Calculated properties

When a Ga atom (bonded to 4 O at 1.80 to 1.90 Å) (the lower in coupling of 2 such) in amorphous InGaZnO4 of low density (5.24 g/cm³) (defect-free, quenched sample 5) is calculated with HSE06 on r2SCAN geometries (remark: such values missed their lab check; a learned potential made the glass), the ⁷¹Ga quadrupole coupling constant (C_Q) is -14.1 MHz.